Computed values

Formula  Space group  System  Method  Remark  Result
beta-silicon nitride  P6₃/m  diffusion of nitrogen-site sulfur via nitrogen vacancies, path: the lowest for long-range travel, charge +2  r²SCAN  a rival form or path lies close; not checked against measurements  migration barrier at a hydrostatic volumetric strain of -1.5% 5.317 eV; migration barrier at a hydrostatic volumetric strain of +1.5% 5.200 eV; diffusion barrier at +2% equibiaxial strain in the (001) plane 4.805 eV; activation energy for migration in the most favorable orientation, uniaxially stressed along [100] to -1% strain 5.167 eV; activation energy for migration in the most favorable orientation, uniaxially stressed along [100] to +1% strain 5.083 eV
diamond cubic silicon  Fd3̄m  interstitial bromine diffusion, path: the lowest for long-range travel, charge +1  r²SCAN  a change of spin could lower the barrier; a rival form or path lies close; this method missed its lab check  migration barrier at a hydrostatic volumetric strain of -1.5% 1.589 eV; migration barrier at a hydrostatic volumetric strain of +1.5% 1.531 eV; migration energy at -2% biaxial strain in the (001) plane for the most favorable orientation 1.391 eV; migration energy at +2% biaxial strain in the (001) plane for the most favorable orientation 1.411 eV; activation energy for migration in the most favorable orientation, uniaxially stressed along [110] to -1% strain 1.575 eV; activation energy for migration in the most favorable orientation, uniaxially stressed along [110] to +1% strain 1.603 eV
2H-aluminum nitride  -  diffusion of aluminum-site yttrium via aluminum vacancies, path: the lowest for long-range travel within one plane, charge -3  r²SCAN  a rival form or path lies close; not checked against measurements  migration barrier at a hydrostatic volumetric strain of -1.5% 2.852 eV; migration barrier at a hydrostatic volumetric strain of +1.5% 2.859 eV; diffusion barrier at -2% equibiaxial strain in the (001) plane 2.391 eV; diffusion barrier at +2% equibiaxial strain in the (001) plane 3.211 eV; activation energy for migration in the most favorable orientation, uniaxially stressed along [100] to -1% strain 2.681 eV; activation energy for migration in the most favorable orientation, uniaxially stressed along [100] to +1% strain 2.872 eV
wurtzite gallium nitride  P6₃mc  interstitial arsenic diffusion, path: the lowest for long-range travel within one plane, charge +3  r²SCAN  a rival form or path lies close; not checked against measurements  migration barrier at a hydrostatic volumetric strain of -1.5% 0.990 eV; migration barrier at a hydrostatic volumetric strain of +1.5% 0.972 eV; diffusion barrier at +2% equibiaxial strain in the (001) plane 0.603 eV; activation energy for migration in the most favorable orientation, uniaxially stressed along [100] to -1% strain 1.021 eV; activation energy for migration in the most favorable orientation, uniaxially stressed along [100] to +1% strain 0.882 eV
3C-silicon carbide  -  diffusion of silicon-site nitrogen via silicon vacancies, path: the lowest for long-range travel, charge -1  r²SCAN  a rival form or path lies close; not checked against measurements  migration barrier at a hydrostatic volumetric strain of -1.5% 6.292 eV; migration barrier at a hydrostatic volumetric strain of +1.5% 5.902 eV; migration energy at -2% biaxial strain in the (001) plane for the most favorable orientation 6.310 eV; migration energy at +2% biaxial strain in the (001) plane for the most favorable orientation 5.736 eV; activation energy for migration in the most favorable orientation, uniaxially stressed along [110] to -1% strain 5.985 eV; activation energy for migration in the most favorable orientation, uniaxially stressed along [110] to +1% strain 5.940 eV
hcp cobalt  -  diffusion of cobalt-site silver via cobalt vacancies, path: the lowest for long-range travel within one plane  RPBE  a rival form or path lies close; this method missed its lab check  migration barrier at a hydrostatic volumetric strain of -1.5% 0.990 eV; migration barrier at a hydrostatic volumetric strain of +1.5% 0.919 eV; diffusion barrier at -2% equibiaxial strain in the (001) plane 0.988 eV; diffusion barrier at +2% equibiaxial strain in the (001) plane 0.907 eV; activation energy for migration in the most favorable orientation, uniaxially stressed along [100] to -1% strain 0.915 eV; activation energy for migration in the most favorable orientation, uniaxially stressed along [100] to +1% strain 0.923 eV
hcp ruthenium  P6₃/mmc  diffusion of ruthenium-site molybdenum via ruthenium vacancies, path: the lowest for long-range travel  GGA-PBEsol  a rival form or path lies close; this method missed its lab check  migration barrier at a hydrostatic volumetric strain of -1.5% 2.539 eV; migration barrier at a hydrostatic volumetric strain of +1.5% 2.359 eV; diffusion barrier at -2% equibiaxial strain in the (001) plane 2.565 eV; diffusion barrier at +2% equibiaxial strain in the (001) plane 2.283 eV; activation energy for migration in the most favorable orientation, uniaxially stressed along [100] to -1% strain 2.414 eV; activation energy for migration in the most favorable orientation, uniaxially stressed along [100] to +1% strain 2.385 eV
zinc-blende GaP  F-43m  Cl migration by the interstitial mechanism, path: the lowest for long-range travel, charge +1  r²SCAN  a rival form or path lies close; not checked against measurements  migration barrier at a hydrostatic volumetric strain of -1.5% 1.154 eV; migration barrier at a hydrostatic volumetric strain of +1.5% 1.102 eV; migration energy at -2% biaxial strain in the (001) plane for the most favorable orientation 1.106 eV; migration energy at +2% biaxial strain in the (001) plane for the most favorable orientation 1.053 eV; activation energy for migration in the most favorable orientation, uniaxially stressed along [110] to -1% strain 1.133 eV; activation energy for migration in the most favorable orientation, uniaxially stressed along [110] to +1% strain 1.166 eV
orthorhombic nickel monosilicide  Pnma  diffusion of nickel-site germanium via nickel vacancies, path: the lowest for long-range travel along one line  GGA-PBEsol  a rival form or path lies close; not checked against measurements  migration barrier at a hydrostatic volumetric strain of -1.5% 2.452 eV; migration barrier at a hydrostatic volumetric strain of +1.5% 2.195 eV; diffusion barrier at -2% equibiaxial strain in the (001) plane 2.386 eV; diffusion barrier at +2% equibiaxial strain in the (001) plane 2.125 eV; hopping barrier at ε = -1% under uniaxial stress σ ∥ [100] 2.362 eV; hopping barrier at ε = +1% under uniaxial stress σ ∥ [100] 2.284 eV
face-centered cubic rhodium  -  diffusion of rhodium-site palladium via rhodium vacancies, path: the lowest for long-range travel  GGA-PBEsol  a rival form or path lies close; this method missed its lab check  migration barrier at a hydrostatic volumetric strain of -1.5% 2.093 eV; migration barrier at a hydrostatic volumetric strain of +1.5% 1.937 eV; migration energy at -2% biaxial strain in the (111) plane for the most favorable orientation 2.088 eV; migration energy at +2% biaxial strain in the (111) plane for the most favorable orientation 1.813 eV; activation energy for migration in the most favorable orientation, uniaxially stressed along [100] to -1% strain 1.969 eV; activation energy for migration in the most favorable orientation, uniaxially stressed along [100] to +1% strain 1.882 eV
orthorhombic HfO₂ (hafnium oxide)  Pca2₁  interstitial hydrogen diffusion, path: the lowest for long-range travel along one line, charge -1  r²SCAN  not checked against measurements  migration barrier at a hydrostatic volumetric strain of -1.5% 0.766 eV; migration barrier at a hydrostatic volumetric strain of +1.5% 0.853 eV; diffusion barrier at -2% equibiaxial strain in the (001) plane 0.587 eV; diffusion barrier at +2% equibiaxial strain in the (001) plane 1.050 eV; hopping barrier at ε = -1% under uniaxial stress σ ∥ [100] 0.817 eV; hopping barrier at ε = +1% under uniaxial stress σ ∥ [100] 0.808 eV
rock-salt zirconium nitride  Fm3̄m  diffusion of nitrogen-site arsenic via nitrogen vacancies, path: the lowest for long-range travel  GGA-PBEsol  a rival form or path lies close; not checked against measurements  migration barrier at a hydrostatic volumetric strain of -1.5% 3.668 eV; migration barrier at a hydrostatic volumetric strain of +1.5% 3.478 eV; migration energy at -2% biaxial strain in the (001) plane for the most favorable orientation 3.398 eV; migration energy at +2% biaxial strain in the (001) plane for the most favorable orientation 2.867 eV; activation energy for migration in the most favorable orientation, uniaxially stressed along [100] to -1% strain 3.397 eV; activation energy for migration in the most favorable orientation, uniaxially stressed along [100] to +1% strain 3.413 eV
monoclinic gallium oxide  -  diffusion of oxygen-site nitrogen via oxygen vacancies, path: the lowest for long-range travel along one line, charge -1  r²SCAN  a rival form or path lies close; a doubtful electronic state; not checked against measurements  migration barrier at a hydrostatic volumetric strain of -1.5% 3.982 eV; migration barrier at a hydrostatic volumetric strain of +1.5% 3.854 eV; diffusion barrier at -2% equibiaxial strain in the (001) plane 3.992 eV; diffusion barrier at +2% equibiaxial strain in the (001) plane 3.689 eV; hopping barrier at ε = -1% under uniaxial stress σ ∥ [100] 3.859 eV; hopping barrier at ε = +1% under uniaxial stress σ ∥ [100] 3.982 eV
WC-type tantalum nitride  -  diffusion of tantalum-site titanium via tantalum vacancies, path: the lowest for long-range travel within one plane  GGA-PBEsol  a rival form or path lies close; not checked against measurements  migration barrier at a hydrostatic volumetric strain of -1.5% 3.646 eV; migration barrier at a hydrostatic volumetric strain of +1.5% 3.460 eV; diffusion barrier at -2% equibiaxial strain in the (001) plane 3.827 eV; diffusion barrier at +2% equibiaxial strain in the (001) plane 3.194 eV; activation energy for migration in the most favorable orientation, uniaxially stressed along [100] to -1% strain 3.495 eV; activation energy for migration in the most favorable orientation, uniaxially stressed along [100] to +1% strain 3.446 eV
baddeleyite (zirconia)  -  interstitial argon diffusion, path: the lowest for long-range travel within one plane, charge 0  r²SCAN  a rival form or path lies close; not checked against measurements  migration barrier at a hydrostatic volumetric strain of -1.5% 2.550 eV; migration barrier at a hydrostatic volumetric strain of +1.5% 2.219 eV; diffusion barrier at +2% equibiaxial strain in the (001) plane 1.905 eV; hopping barrier at ε = -1% under uniaxial stress σ ∥ [100] 2.467 eV; hopping barrier at ε = +1% under uniaxial stress σ ∥ [100] 2.320 eV
monoclinic ordered Hf₀.₅Zr₀.₅O₂  Pc  interstitial zinc diffusion, an ordered alloy, path: the lowest for long-range travel along one line, charge 0  r²SCAN  a rival form or path lies close; not checked against measurements  migration barrier at a hydrostatic volumetric strain of -1.5% 1.760 eV; migration barrier at a hydrostatic volumetric strain of +1.5% 1.586 eV; diffusion barrier at -2% equibiaxial strain in the (001) plane 1.930 eV; diffusion barrier at +2% equibiaxial strain in the (001) plane 1.384 eV; hopping barrier at ε = -1% under uniaxial stress σ ∥ [100] 1.786 eV; hopping barrier at ε = +1% under uniaxial stress σ ∥ [100] 1.559 eV
wurtzite zinc oxide  -  diffusion of oxygen-site carbon via oxygen vacancies, path: the lowest for long-range travel, charge 0  r²SCAN  a rival form or path lies close; not checked against measurements  migration barrier at a hydrostatic volumetric strain of -1.5% 1.901 eV; migration barrier at a hydrostatic volumetric strain of +1.5% 1.776 eV; diffusion barrier at -2% equibiaxial strain in the (001) plane 1.659 eV; diffusion barrier at +2% equibiaxial strain in the (001) plane 1.974 eV; activation energy for migration in the most favorable orientation, uniaxially stressed along [100] to -1% strain 1.758 eV; activation energy for migration in the most favorable orientation, uniaxially stressed along [100] to +1% strain 1.799 eV